First-principles data

With HISS, we obtain for interstitial H near the interface of orthorhombic Hf0.5Zr0.5O2(100) on amorphous Al2O3 (0.1 Å into the amorphous Al2O3 from interface 1, bonded to 1 O at charge +1, bonded to 2 Al at charge -1, Fermi level at the VBM of orthorhombic Hf0.5Zr0.5O2, against H2 molecules) (remark: one site in one model; the H stays a proton, with its electrons on the stack's own atoms; not checked against measurements) a formation energy (charge 0) of 2.07 eV.

Calculations on CH3N(CH2)CH3 adsorbed on Al/Cu-terminated η2-CuAl(001) (axes b < c < a) with optB88-vdW//rev-vdW-DF2 (remark: the same calculation in rev-vdW-DF2 missed its lab check) yield a formation energy (against CH4(g), NH3(g) and H2(g)) of 1.40 eV.